Simulation summary

| Crystal | Symmetry | Functional | Result |
|---|---|---|---|
| Ni5PdIn9 | P31m | PET-OMat-S (machine-learned potential) | elastic constant C44 45.56 GPa; Poisson's ratio (Hill average) 0.296; longitudinal speed of sound in a polycrystal 4.162 km/s; transverse speed of sound in a polycrystal 2.239 km/s; elastic Debye temperature 280.6 K |
| KYNiCl6 | P312 | PET-OMat-S (machine-learned potential) | elastic constant C44 6.39 GPa; Poisson's ratio (Hill average) 0.303; longitudinal speed of sound in a polycrystal 3.315 km/s; transverse speed of sound in a polycrystal 1.762 km/s; elastic Debye temperature 190.1 K |
| ordered Mg3Ga0.5Al0.5 | P4/mmm | SevenNet-l3i5 (machine-learned potential) | elastic constant C44 7.40 GPa; Poisson's ratio (Hill average) 0.401; longitudinal speed of sound in a polycrystal 4.704 km/s; transverse speed of sound in a polycrystal 1.909 km/s; elastic Debye temperature 233.9 K |
| ZnAs2Te | R3m | PET-OMAD-S+D3(BJ) (machine-learned potential) | elastic constant C44 26.72 GPa; Poisson's ratio (Hill average) 0.309 |